Computed values

[PBEsol on HSE06 geometries] Si, substitutional Ge atom adjacent to a H interstitial, charge 0, spin 1/2, about C3v symmetry, nucleus: Si with 4 Si at 2.34 to 2.36 Å, 8.15 Å from the atom with the most spin, mean of 3 alike (remark: this charge is never the stable one; probably depends on the cell's size; the isotropic part lacks core polarization): isotropic ²⁹Si hyperfine coupling a = -23.9 MHz, axial ²⁹Si hyperfine coupling b (A∥ = a + 2b) = -0.57 MHz